Calculated properties

chromium cobalt ruthenium silicide CrCoRuSi [F-43m, cubic] by r2SCAN meta-GGA => real part of the relative permittivity at 633 nm 21, imaginary part of the dielectric function at 633 nm 16
Gd2RuAl3 intermetallic [P63/mmc, hexagonal] by r2SCAN meta-GGA => formation energy -0.63 eV atom⁻¹